When ZnSrF4 (#123) is calculated with GGA-PBEsol, the highest zone-centre vibration of the computed cell is 420.1 cm⁻¹. We ran GGA-PBE on a 2D form of NbSe2 (bilayer, 180° twist, Se on top of Nb) and found that its work function is 5.52 eV. We ran GGA-PBEsol on PbNbS2 (#194) and found that its density is 7.104 g/cm³, its mean distance to the nearest neighbour is 2.568 Å, its lattice constant a is 3.336 Å, its lattice constant c is 17.67 Å and its mean distance from Nb to its 6 nearest neighbours is 2.463 Å. When NbMoS4 (Cm) is calculated with GFN1-xTB (tight binding) (remark: doubtful: it relaxed to a cell whose proportions differ from the given one's by over 8%), the volume is 16.5 Å³/atom. We ran PW91 on BaSrMoWO6 (P4mm) (1 + 1 superlattice) and found that its density of states within about 0.4 eV of the Fermi level is 0.355 states/eV per atom. When Sn2TeSe (P4/mmm) is calculated with optB88-vdW, the volume is 30.5 Å³/atom. We ran rev-vdW-DF2 on MoWSeSTe2 (#156) (superlattice with 1/1 periodicity) and found that its density is 8.127 g/cm³, its mean distance to the nearest neighbour is 2.572 Å, its lattice constant a is 3.381 Å, its lattice constant c is 13.33 Å, its mean distance from Se to its 3 nearest neighbours is 2.544 Å and its mean distance from S to its 3 nearest neighbours is 2.447 Å. When Sn2SiGe (P2/m) (1 + 1 superlattice) is calculated with PW91, the density of states within about 0.4 eV of the Fermi level is 0.185 states/eV per atom. When ScTlS2 (R-3m) is calculated with GGA-PBEsol, the electron effective mass is 0.88 m_e. When Pt3Sb (#139) is calculated with vdW-DF-C09 (remark: doubtful: it includes the strain energy of another functional's geometry), the formation energy is -0.11 eV/atom. When Ru2TaSc (#225) is calculated with GGA-PBEsol, the density of states within about 0.4 eV of the Fermi level is 0.240 states/eV per atom. We ran GGA-PBE on W6MoTa (#166) (superlattice with 1/1 periodicity) and found that its bulk modulus is 286 GPa. When PbSiSn2 (#160) is calculated with PET-OMAD-S (machine-learned potential), the shear modulus (Hill average) is 14.54 GPa, the Young's modulus (Hill average) is 39.14 GPa, the elastic constant C11 is 63.61 GPa, the elastic constant C12 is 31.60 GPa, the elastic constant C13 is 29.35 GPa and the elastic constant C33 is 74.20 GPa. When MgNaAs (#129) is calculated with GGA-PBEsol, the formation energy is -0.62 eV/atom. When a 2D form of WSe2 is calculated with rev-vdW-DF2, the electron affinity is 3.70 eV. When Au4Na2KCs (#47) (superlattice with 1/1 periodicity) is calculated with DFT-LDA, the density of states within about 0.4 eV of the Fermi level is 0.169 states/eV per atom. When IrCo (#187) (superlattice with 1/1 periodicity) is calculated with SevenNet-l3i5 (machine-learned potential) (remark: not the ground state), the volume is 12.7 Å³/atom. When Zn2MgCdSe2S2 (#156) (superlattice with 2/2 periodicity) is calculated with revPBE, the electron effective mass is 0.14 m_e. When TaNb5C3N3 (P31m) (1 + 1 superlattice) is calculated with SevenNet-0 (machine-learned potential), the volume is 11.2 Å³/atom. When SrPtAl (P-6m2) is calculated with PET-OMat-S (machine-learned potential), the shear modulus (Hill average) is 14.51 GPa, the Young's modulus (Hill average) is 39.97 GPa, the elastic constant C11 is 98.51 GPa, the elastic constant C12 is 81.70 GPa, the elastic constant C13 is 36.39 GPa and the elastic constant C33 is 49.08 GPa. We ran DFT-LDA on a sheet of PtSe2 (two layers, parallel, Se over Pt) and found that its electron affinity is 4.73 eV. When Hf2Zn (I4/mmm) is calculated with r²SCAN, the density is 11.98 g/cm³, the mean distance to the nearest neighbour is 2.894 Å, the lattice constant a is 3.231 Å, the lattice constant c is 11.21 Å and the mean distance from Hf to its 4 nearest neighbours is 2.894 Å. Experiment gives Hf2Zn (I4/mmm) a = 3.25, c = 11.21 Å (MoSi2 type). We ran HSE on a 2D form of VPO3 (bilayer, parallel stacking, O above subsurface O) (remark: doubtful: it includes the strain energy of another functional's geometry) and found that its binding energy of the two layers is 4.377 J/m². We ran RPBE on BiAuBa (#194) and found that its bulk modulus is 37 GPa.